Relaxed structures from a DFT study of interstitial Li at the threading screw (c-type) dislocation in AlN (P63mc)

They can include metastable forms and reference structures, such as a clean host or a free molecule. Learned potentials proposed many of the starting structures, and made any amorphous part.

The defect in the dipole's cell (Al336LiN336, charge +1), relaxed in r2SCAN:
673
Lattice="17.0646 -18.8737 2.4891 20.2065 18.8737 -2.4891 0 0 9.9566" pbc="T T T"
N 26.646 11.687 -1.415
N 17.381 11.669 -1.324
N 15.843 14.328 -1.297
N 20.464 11.69 -1.199
N 23.555 11.697 -1.232
N 18.915 14.401 -1.083
Al 14.229 9.881 -1.024
N 22.012 14.403 -1.04
Al 26.67 9.888 -0.871
Al 15.8 7.218 -0.827
Al 17.354 9.874 -0.764
Al 15.8 12.527 -0.82
N 20.456 17.105 -0.78
Al 25.106 7.204 -0.746
Al 20.455 9.883 -0.651
Al 23.56 9.892 -0.688
Al 25.122 12.582 -0.671
Al 17.344 4.501 -0.562
Al 18.899 7.185 -0.649
Al 22.005 7.189 -0.623
Al 18.906 12.575 -0.614
Al 22.013 12.583 -0.567
Al 20.448 4.495 -0.472
Al 23.559 4.495 -0.526
Al 17.349 15.258 -0.49
Al 20.463 15.273 -0.376
Al 22.002 1.805 -0.233
N 34.353 1.807 -0.217
N 4.913 4.508 -0.107
Al 1.805 0.886 0.101
Al 4.901 0.886 0.094
N 31.116 1.802 0.136
N 7.98 4.618 0.093
Al 14.111 -0.921 0.194
Al 7.943 0.93 0.249
Al 35.959 0.881 0.159
N 9.335 2.079 0.172
N 32.831 4.51 0.242
Al 26.514 -0.95 0.257
Al 32.772 0.909 0.325
N 9.598 7.21 0.396
Al 15.764 -3.578 0.49
Al 25.063 -3.608 0.501
Al 6.456 3.598 0.48
N 11.157 9.896 0.537
N 11.066 -4.499 0.601
N 11.159 4.506 0.583
N 29.782 -4.514 0.672
Al 29.607 -1.467 0.697
Al 11.064 1.503 0.671
N 29.705 4.522 0.694
Al 12.664 -3.525 0.823
Al 7.979 6.351 0.803
N 12.709 7.206 0.755
Al 26.591 -6.358 0.878
Al 28.058 -3.801 0.907
Al 31.304 3.564 0.935
Al 9.448 3.775 0.879
N 28.186 7.202 0.887
N 14.258 9.899 0.878
N 12.873 1.963 1.033
N 26.632 9.883 1.029
N 7.981 -4.482 1.058
N 26.591 4.526 1.121
N 14.28 4.554 1.091
N 15.816 7.209 1.074
N 25.071 7.204 1.149
N 17.366 9.889 1.134
N 15.82 12.575 1.076
Al 11.133 -6.28 1.181
N 31.414 -1.931 1.173
N 9.565 -1.731 1.224
Al 11.117 6.305 1.162
N 20.452 9.892 1.249
N 23.538 9.902 1.211
N 25.093 12.599 1.231
Al 9.574 -8.983 1.324
Al 29.737 -6.308 1.271
N 28.121 1.851 1.261
N 17.343 4.472 1.338
Al 29.78 6.306 1.294
N 18.901 7.178 1.25
N 21.991 7.184 1.278
Al 12.671 8.996 1.314
N 18.912 12.599 1.285
N 22.001 12.603 1.332
N 4.905 -4.473 1.351
N 20.439 4.471 1.429
N 23.534 4.478 1.376
N 17.369 15.297 1.407
Al 9.568 -3.612 1.511
N 6.433 -1.772 1.53
Al 28.222 8.994 1.472
Al 14.221 11.681 1.476
N 20.46 15.301 1.523
Al 8.019 -6.294 1.554
Al 31.323 -3.678 1.635
N 15.765 1.748 1.573
N 25.063 1.775 1.559
Al 12.702 3.682 1.554
Al 28.178 3.701 1.589
Al 14.234 6.342 1.571
Al 26.646 6.329 1.643
Al 15.787 9 1.62
N 3.355 -1.769 1.676
N 34.399 -1.757 1.667
N 18.874 1.768 1.661
N 21.978 1.77 1.668
Al 25.101 8.996 1.721
Al 26.655 11.658 1.669
Al 17.333 6.293 1.809
Al 18.897 8.979 1.8
Al 22.002 8.987 1.835
Al 17.354 11.667 1.755
Al 23.559 11.686 1.847
Al 15.811 14.324 1.759
Al 6.474 -3.606 1.919
Al 15.769 3.605 1.909
Al 20.443 6.289 1.909
Al 23.548 6.296 1.859
Al 20.456 11.679 1.877
N 17.293 -0.931 1.983
N 20.405 -0.925 1.969
N 23.485 -0.933 1.993
N 1.798 0.925 2.001
N 4.902 0.932 1.999
Al 29.5 0.957 1.985
Al 25.095 3.611 1.955
Al 18.909 14.366 1.994
Al 22.014 14.375 2.037
Al 3.366 -3.599 2.083
N 14.088 -0.976 2.114
N 26.466 -0.944 2.104
N 7.948 0.945 2.114
N 35.949 0.929 2.053
Al 18.879 3.598 2.068
Al 21.988 3.599 2.082
Al 7.888 -0.882 2.224
Al 10.673 -0.71 2.204
Al 14.133 0.947 2.183
Al 26.547 0.884 2.231
N 32.755 0.963 2.238
N 18.866 -14.377 2.339
N 18.865 -3.613 2.251
N 21.976 -3.617 2.265
Al 32.772 -0.957 2.282
Al 4.901 -0.908 2.341
N 29.327 -0.773 2.313
Al 17.31 0.909 2.329
Al 23.518 0.907 2.341
Al 20.472 17.065 2.293
N 15.741 -14.377 2.441
N 20.425 -6.298 2.431
N 15.748 -3.618 2.385
N 25.085 -3.63 2.408
Al 1.81 -0.908 2.387
Al 35.969 -0.911 2.393
Al 20.421 0.908 2.358
N 10.978 1.007 2.436
N 6.473 3.624 2.386
N 17.313 -11.689 2.519
N 20.424 -11.68 2.485
N 18.871 -8.991 2.518
N 21.978 -8.981 2.547
N 17.316 -6.3 2.488
N 23.54 -6.309 2.524
N 23.522 -11.646 2.601
N 15.766 -9 2.634
N 14.201 -11.675 2.703
N 25.098 -8.996 2.727
N 14.207 -6.337 2.69
N 12.635 -3.679 2.728
Al 15.734 -1.767 2.722
Al 18.854 -1.783 2.656
Al 21.946 -1.787 2.668
Al 3.358 1.784 2.681
N 9.553 3.702 2.739
N 8.025 6.331 2.703
N 26.644 -6.327 2.778
N 28.174 -3.698 2.763
Al 24.99 -1.795 2.781
Al 6.438 1.789 2.776
Al 34.41 1.768 2.82
N 31.301 3.702 2.828
Al 17.32 -15.293 2.889
Al 20.423 -15.293 2.86
N 12.643 -8.988 2.891
Al 20.418 -4.482 2.904
Al 27.984 -1.856 2.925
Al 18.877 -12.596 3.037
N 11.079 -11.672 3.007
Al 17.322 -4.479 2.962
Al 23.515 -4.493 2.984
Al 9.492 1.856 3.044
Al 4.91 4.488 2.969
Al 14.214 -15.291 3.074
Al 15.776 -12.593 3.146
Al 21.97 -12.586 3.079
Al 17.333 -9.897 3.146
Al 20.425 -9.888 3.105
Al 18.877 -7.185 3.067
Al 21.969 -7.181 3.09
N 11.085 -6.299 3.082
N 11.159 6.283 3.063
Al 23.512 -9.871 3.218
N 9.535 -8.985 3.222
Al 15.789 -7.202 3.193
N 29.783 -6.266 3.172
Al 14.24 -4.536 3.174
Al 7.977 4.527 3.225
N 29.741 6.312 3.197
N 12.709 8.978 3.214
Al 14.232 -9.884 3.331
Al 25.064 -7.201 3.269
Al 26.591 -4.524 3.265
Al 12.724 -1.956 3.315
Al 32.908 4.554 3.277
Al 12.674 -12.573 3.396
N 9.425 -3.72 3.381
Al 31.437 1.986 3.418
N 28.192 8.997 3.372
N 14.263 11.683 3.373
Al 26.632 -9.876 3.468
Al 12.68 -7.196 3.48
N 7.958 -6.325 3.454
N 31.356 -3.562 3.548
N 12.669 3.527 3.451
N 28.082 3.762 3.458
N 14.249 6.275 3.465
N 26.605 6.347 3.542
Al 9.565 7.196 3.467
N 15.808 8.98 3.518
Al 11.125 -9.885 3.63
Al 28.183 -7.186 3.576
N 25.08 9.003 3.62
Al 11.122 9.892 3.617
N 17.374 11.675 3.65
N 26.637 11.675 3.57
N 15.838 14.376 3.645
Al 11.101 -4.509 3.667
Al 11.074 4.5 3.681
N 17.348 6.269 3.708
N 18.909 8.973 3.699
N 21.999 8.983 3.736
N 23.551 11.702 3.747
Al 9.569 -7.202 3.84
Al 29.701 -4.483 3.762
N 6.431 -3.573 3.829
N 10.963 -1.367 3.8
N 29.656 1.418 3.784
N 15.785 3.563 3.799
Al 29.763 4.528 3.767
N 20.446 6.271 3.809
N 23.536 6.279 3.761
Al 12.662 7.192 3.845
N 20.462 11.689 3.778
N 25.078 3.578 3.865
N 18.921 14.391 3.895
N 22.016 14.404 3.938
N 3.344 -3.571 3.982
N 18.885 3.572 3.966
N 21.983 3.571 3.981
Al 28.215 7.214 3.956
Al 14.224 9.883 3.956
N 7.906 -0.863 4.071
Li 29.304 -0.397 4.125
N 14.123 0.866 4.096
N 26.574 0.866 4.087
Al 14.197 4.487 4.145
Al 26.662 9.884 4.112
Al 15.798 12.551 4.146
Al 7.971 -4.59 4.175
Al 9.289 -2.051 4.204
N 4.886 -0.874 4.24
N 32.865 -0.872 4.208
N 17.307 0.876 4.221
N 23.523 0.875 4.242
Al 27.948 2.071 4.217
Al 26.601 4.608 4.237
Al 15.775 7.189 4.15
Al 25.084 7.228 4.235
Al 17.343 9.872 4.211
N 20.484 17.102 4.194
N 1.806 -0.877 4.285
N 35.987 -0.871 4.288
N 20.425 0.879 4.257
Al 12.454 1.765 4.251
Al 18.886 7.182 4.327
Al 20.449 9.882 4.327
Al 23.551 9.9 4.291
Al 25.121 12.585 4.308
Al 4.908 -4.5 4.43
Al 17.313 4.491 4.414
Al 21.993 7.192 4.357
Al 18.906 12.569 4.366
Al 22.011 12.585 4.412
Al 31.492 -1.992 4.537
Al 20.432 4.494 4.506
Al 23.537 4.501 4.454
Al 17.365 15.25 4.49
N 15.802 -1.824 4.617
N 18.887 -1.812 4.555
N 21.995 -1.813 4.569
N 3.384 1.811 4.581
Al 15.705 1.802 4.593
Al 20.471 15.27 4.601
Al 6.439 -1.805 4.668
N 25.114 -1.816 4.684
Al 34.443 -1.818 4.693
N 6.52 1.811 4.677
Al 18.86 1.806 4.731
Al 21.977 1.806 4.748
Al 25.077 1.803 4.674
N 34.465 1.824 4.716
N 17.313 -15.262 4.788
N 20.426 -15.261 4.76
N 20.438 -4.501 4.804
Al 3.359 -1.807 4.761
N 28.269 -1.834 4.831
N 18.877 -12.579 4.937
N 17.329 -4.507 4.861
N 23.559 -4.506 4.886
N 9.701 1.859 4.901
N 4.94 4.5 4.871
N 14.197 -15.26 4.967
N 15.762 -12.575 5.045
N 21.986 -12.569 4.98
N 17.328 -9.896 5.046
N 20.435 -9.884 5.006
N 18.882 -7.196 4.967
N 21.993 -7.189 4.991
Al 20.434 -0.884 5.048
N 23.543 -9.873 5.117
N 15.787 -7.226 5.091
N 14.265 -4.613 5.069
N 12.911 -2.073 5.148
Al 17.343 -0.882 5.056
Al 23.537 -0.881 5.086
Al 1.833 0.886 5.079
Al 4.941 0.883 5.083
Al 36.018 0.886 5.132
N 8.058 4.518 5.115
Al 17.319 -17.09 5.194
N 14.212 -9.874 5.229
N 25.111 -7.198 5.165
N 26.69 -4.506 5.156
Al 14.304 -0.924 5.221
Al 26.701 -0.923 5.177
Al 8.132 0.924 5.179
N 31.598 2.091 5.241
N 32.925 4.624 5.176
N 12.657 -12.529 5.286
Al 18.885 -3.579 5.33
Al 21.986 -3.583 5.341
Al 18.878 -14.393 5.416
N 26.67 -9.883 5.366
N 12.649 -7.202 5.382
Al 32.984 0.939 5.355
N 9.611 7.196 5.365
Al 15.781 -14.391 5.519
N 11.093 -9.881 5.531
N 28.238 -7.194 5.472
Al 20.432 -6.278 5.511
Al 15.79 -3.594 5.451
Al 25.089 -3.588 5.495
Al 6.481 3.582 5.475
N 11.157 9.884 5.516
Al 17.336 -11.694 5.597
Al 20.428 -11.687 5.563
Al 18.884 -8.985 5.595
Al 21.975 -8.977 5.629
Al 17.34 -6.285 5.563
Al 23.533 -6.283 5.607
N 11.088 -4.5 5.566
Al 11.184 -1.495 5.65
N 11.179 4.503 5.574
Al 23.514 -11.668 5.689
Al 15.799 -8.998 5.714
N 9.539 -7.196 5.741
N 29.813 -4.479 5.655
Al 29.857 1.615 5.721
N 29.757 4.49 5.675
N 12.706 7.192 5.741
Al 14.243 -11.665 5.776
Al 25.08 -8.986 5.806
Al 14.269 -6.345 5.784
Al 26.638 -6.29 5.847
Al 28.194 -3.501 5.831
Al 9.581 3.53 5.801
Al 8.019 6.295 5.774
Al 12.799 -3.769 5.857
N 28.191 7.207 5.857
N 14.261 9.882 5.854
Al 12.682 -8.988 5.969
N 9.375 -1.957 6.016
N 28.031 1.976 6.042
Al 31.479 3.782 5.985
N 14.268 4.486 6.027
N 15.81 7.187 6.046
N 26.645 9.903 6.011
N 15.849 12.536 6.043
Al 11.13 -11.667 6.093
Al 11.131 -6.297 6.146
N 7.968 -4.547 6.078
N 26.602 4.564 6.14
N 25.075 7.217 6.134
N 17.371 9.87 6.109
Al 29.73 -6.279 6.25
N 12.682 1.737 6.193
Al 11.114 6.284 6.152
N 18.904 7.174 6.227
N 20.456 9.89 6.228
N 23.543 9.908 6.191
N 25.106 12.61 6.207
Al 9.576 -8.984 6.3
N 4.905 -4.467 6.329
N 17.344 4.475 6.316
Al 29.783 6.31 6.259
N 21.995 7.184 6.257
Al 12.673 8.984 6.292
N 18.92 12.591 6.266
N 22.008 12.605 6.311
N 31.389 -1.787 6.366
N 20.446 4.47 6.407
N 23.542 4.472 6.354
Al 28.23 9.002 6.449
Al 14.235 11.664 6.444
N 17.385 15.289 6.394
Al 9.546 -3.675 6.538
N 15.815 1.775 6.497
Al 12.68 3.617 6.482
Al 14.229 6.297 6.524
N 20.473 15.302 6.5
Al 8.013 -6.335 6.557
Al 31.31 -3.686 6.648
N 34.483 -1.783 6.595
N 6.483 -1.743 6.564
N 25.122 1.743 6.576
N 18.895 1.769 6.633
N 22.003 1.765 6.65
Al 28.172 3.695 6.598
Al 26.652 6.354 6.638
Al 15.787 8.983 6.593
Al 26.68 11.691 6.647
N 3.375 -1.765 6.662
Al 25.108 9.01 6.702
Al 17.368 11.643 6.732
Al 17.335 6.291 6.787
Al 23.555 6.295 6.836
Al 18.903 8.972 6.778
Al 22.008 8.988 6.814
Al 23.57 11.693 6.825
Al 15.855 14.266 6.76
Al 6.48 -3.6 6.899
N 20.445 -0.925 6.948
Al 15.776 3.608 6.886
Al 25.108 3.602 6.931
Al 20.447 6.287 6.887
Al 20.465 11.677 6.856
N 17.342 -0.93 6.961
N 23.564 -0.933 6.978
N 1.825 0.925 6.98
N 4.947 0.934 6.978
N 35.992 0.927 7.037
Al 18.886 3.599 7.043
Al 18.924 14.363 6.973
Al 22.027 14.378 7.016
N 17.339 -17.059 7.094
Al 3.372 -3.597 7.066
N 26.78 -0.99 7.104
N 14.299 -0.939 7.085
N 8.155 0.98 7.1
Al 21.997 3.596 7.062
N 18.884 -3.612 7.231
N 21.997 -3.617 7.24
Al 8.117 -0.942 7.171
Al 11.572 0.721 7.177
Al 14.36 0.888 7.194
Al 26.743 0.932 7.18
N 32.942 0.921 7.216
N 18.885 -14.374 7.317
Al 4.94 -0.906 7.324
Al 33.052 -0.9 7.338
Al 30.27 -0.691 7.269
Al 17.35 0.911 7.302
Al 20.444 0.908 7.336
Al 23.559 0.906 7.325
Al 20.488 17.064 7.278
N 15.777 -14.362 7.418
N 20.435 -6.299 7.41
N 15.773 -3.62 7.356
N 25.115 -3.628 7.388
N 11.271 -0.996 7.412
Al 1.833 -0.908 7.368
Al 36.022 -0.912 7.379
N 29.936 1.013 7.442
N 6.494 3.62 7.37
N 17.328 -11.682 7.498
N 20.438 -11.683 7.464
N 18.88 -8.991 7.496
N 21.989 -8.988 7.527
N 17.327 -6.301 7.464
N 23.549 -6.305 7.505
N 23.547 -11.677 7.585
N 15.777 -8.988 7.614
Al 18.888 -1.783 7.637
Al 21.99 -1.787 7.643
N 14.23 -11.638 7.676
N 25.104 -9.003 7.702
N 14.224 -6.323 7.684
N 26.661 -6.34 7.736
N 12.694 -3.694 7.716
N 28.236 -3.678 7.743
Al 15.809 -1.784 7.744
Al 25.113 -1.78 7.718
Al 3.384 1.784 7.656
Al 6.509 1.771 7.711
N 9.609 3.683 7.706
N 8.037 6.338 7.666
Al 20.442 -15.294 7.838
Al 34.464 1.788 7.837
Al 17.343 -15.29 7.868
N 12.649 -8.978 7.869
Al 17.338 -4.483 7.936
Al 20.433 -4.482 7.882
N 31.344 3.67 7.858
Al 14.251 -15.269 8.029
Al 18.887 -12.594 8.016
N 11.095 -11.661 7.996
Al 18.885 -7.185 8.045
N 11.09 -6.274 8.047
Al 23.533 -4.485 7.966
Al 12.754 -1.849 8.017
Al 4.921 4.479 7.95
Al 15.791 -12.58 8.121
Al 21.983 -12.595 8.061
Al 17.34 -9.892 8.126
Al 20.432 -9.89 8.084
Al 21.978 -7.184 8.068
N 11.162 6.302 8.054
Al 23.525 -9.889 8.193
N 9.54 -8.967 8.201
Al 15.801 -7.195 8.18
Al 25.074 -7.206 8.237
N 29.783 -6.3 8.152
Al 14.27 -4.519 8.201
Al 26.622 -4.539 8.194
Al 31.363 1.836 8.179
Al 8.005 4.539 8.154
N 29.739 6.285 8.157
N 12.713 8.985 8.191
Al 14.244 -9.863 8.312
Al 28.138 -1.957 8.32
Al 9.521 1.961 8.295
Al 32.927 4.524 8.312
N 28.197 8.985 8.349
N 14.268 11.672 8.345
Al 12.72 -12.514 8.382
Al 26.633 -9.89 8.443
N 9.579 -3.518 8.436
N 12.822 3.725 8.352
N 14.29 6.329 8.425
Al 12.684 -7.185 8.453
N 7.999 -6.267 8.452
N 31.446 -3.738 8.494
N 28.193 3.557 8.496
N 26.641 6.294 8.532
Al 9.566 7.197 8.451
N 15.821 8.994 8.494
Al 11.128 -9.871 8.612
Al 28.183 -7.2 8.557
Al 11.146 4.513 8.64
N 25.094 8.991 8.599
Al 11.12 9.881 8.594
Al 11.174 -4.492 8.664
Al 29.758 -4.525 8.739
N 17.362 6.278 8.69
N 23.548 6.272 8.736
N 18.917 8.973 8.679
N 22.006 8.981 8.714
Al 9.586 -7.182 8.831
N 6.462 -3.558 8.789
N 29.904 -1.373 8.832
N 11.281 1.375 8.775
N 15.817 3.576 8.796
N 25.095 3.562 8.825
Al 29.801 4.51 8.76
N 20.456 6.271 8.787
Al 12.679 7.204 8.811
N 18.905 3.572 8.942
Al 28.228 7.201 8.945
N 3.363 -3.569 8.963
N 14.34 0.869 9.041
N 21.999 3.57 8.96
Al 8.053 -4.481 9.132
N 8.126 -0.861 9.085
N 26.711 0.849 9.103
Al 14.278 4.593 9.144
Al 9.798 -1.758 9.239
N 4.941 -0.873 9.217
N 32.968 -0.89 9.181
N 17.362 0.877 9.202
N 20.448 0.878 9.235
N 23.556 0.871 9.219
Al 12.958 2.057 9.177
Al 26.655 4.52 9.195
Al 31.57 -2.06 9.308
N 1.823 -0.878 9.266
N 36.001 -0.88 9.277
Al 28.256 1.852 9.33
Al 4.938 -4.489 9.405
N 18.855 -1.811 9.537
N 21.96 -1.819 9.539
Al 6.545 -1.798 9.584
N 15.721 -1.809 9.645
N 25.031 -1.842 9.604
N 3.351 1.812 9.555
N 6.441 1.827 9.607
Al 15.812 1.809 9.634
Al 25.134 1.802 9.615
N 20.439 -15.261 9.737
Al 3.392 -1.804 9.732
Al 34.467 -1.825 9.73
Al 18.896 1.808 9.717
N 17.325 -15.261 9.768
N 17.302 -4.5 9.839
N 20.42 -4.501 9.782
N 14.213 -15.257 9.934
N 18.877 -12.577 9.916
N 18.869 -7.192 9.946
N 23.53 -4.516 9.865
N 12.538 -1.854 9.875
N 15.764 -12.571 10.022
N 21.989 -12.576 9.96
N 17.32 -9.887 10.026
N 20.429 -9.886 9.984
N 21.979 -7.194 9.967
Al 17.303 -0.88 10.045
Al 20.411 -0.886 10.025
Al 23.495 -0.89 10.047
N 23.534 -9.884 10.091
N 15.761 -7.197 10.077
N 25.081 -7.236 10.136
N 26.594 -4.634 10.09
N 14.185 -4.514 10.092
N 27.911 -2.106 10.144
Al 17.344 -17.088 10.177
N 14.206 -9.874 10.211
N 12.663 -12.553 10.282
N 26.665 -9.888 10.346
Al 18.867 -3.579 10.308
Al 21.967 -3.584 10.32
Al 18.886 -14.392 10.395
N 12.634 -7.194 10.351
Al 15.787 -14.386 10.494
Al 20.429 -11.689 10.541
N 11.091 -9.885 10.509
N 28.223 -7.208 10.461
Al 17.327 -6.277 10.546
Al 20.422 -6.279 10.488
Al 17.335 -11.689 10.576
Al 18.878 -8.983 10.574
Al 21.97 -8.981 10.604
Al 23.519 -6.294 10.579
Al 23.517 -11.675 10.658
Al 15.787 -8.983 10.695
N 9.542 -7.19 10.728
Al 14.244 -11.668 10.763
Al 25.066 -9.006 10.783
Al 14.227 -6.291 10.756
Al 12.677 -8.98 10.947
Al 11.127 -11.676 11.065
N 17.297 -17.065 12.078
